Calculated properties

Compound & Symmetry & System & Theory & Remark & Change in rigid work of separation per Nb atom relative to the pure crystal [eV] & Peak tensile stress in unrelaxed cleavage [GPa] & Relative shift of the maximum traction from the pure-crystal value [%] \\
\hline
Ru & P6$_3$/mmc & (0001) cleavage through a layer of substitutional Nb on Ru sites, niobium sheet concentration 3.95/nm², equivalent to 1 in every 4 primitive planar cells, neutral supercell, split at an interlayer distance of 2.13 Å & r²SCAN & not checked against measurements & -0.16 & 38.1 & -3.7 \\